At the r2SCAN level, KNO in P-1 shows a static dielectric constant of 5.9. At the r2SCAN level, SrLuReH6 in F-43m shows an electronic permittivity by r2SCAN of 5.74. Experimentally, MgGa2 (phase not stated) has a formation enthalpy of -34.2 kJ/mol (referred to solid Mg and solid Ga). According to r2SCAN, MgGa2 in I4/mmm has a formation energy of -0.02 eV/atom. According to DD-r²SCANH with spin-orbit coupling, LiBiO2 in P2/c has an excess of the least direct gap over the band gap by DD-r2SCANH of 0.07 eV. According to r2SCAN, SrPtIn2 in Cmcm has a magnetic moment of 0.00 μB/atom. At the r2SCAN level, Ti2CN in I41/amd shows a volume of 9.8 Å³/atom. At the HSE06 level, LaBi3S6 in P21/m shows a theoretical least direct gap of 2.05 eV and a theoretical band gap with spin-orbit coupling of 1.31 eV. According to PBEsol, TiNi3P2 in Pmn21 has a formation energy of -0.86 eV/atom. At the PBE0 level, NaLiNb2O6 in R3 shows a theoretical least direct gap of 5.60 eV and a density of 4.55 g/cm³. At the r2SCAN level, lithium auride in I41/amd shows a density of 10.96 g/cm³, a cohesive energy of 3.03 eV/atom and a states at Fermi level of 0.275 per eV per atom. At the r²SCAN+rVV10 level, LaPtSb in P63/mmc shows a magnetic moment of 0.00 μB/atom. According to r²SCAN+rVV10, ScMoO4 in C2/m has a largest atomic moment of 0.36 μB, a magnetisation of 0.00 T and a lead of parallel spins over the best other order of -28 meV per magnetic atom. At the r2SCAN level, LaYO2Se in P3m1 shows a density of 5.90 g/cm³, an energy above competing phases of 31 meV/atom and a cohesive energy of 6.63 eV/atom. According to r2SCAN, Ta6Cu4Ga3 in Pnma has a root-mean-square Fermi velocity of 1.70 10⁵ m/s. According to DD-RSH-CAM with spin-orbit coupling, RbSeO2F in P31 has a theoretical band gap of 6.81 eV. According to r2SCAN, Cs3AgO in P63/mmc has an electronic permittivity of 4.76, a lowest optical vibration of 23 cm⁻¹, a highest vibration at Γ, with the longitudinal shift of 312 cm⁻¹ and a frequency of Ag in step with its own copies of 35 cm⁻¹.